First-principles data

| Compound | Symmetry | Theory | me* [m_e] |
|---|---|---|---|
| tetragonal In₂CaS₄ | #97 | GAM | 0.30 |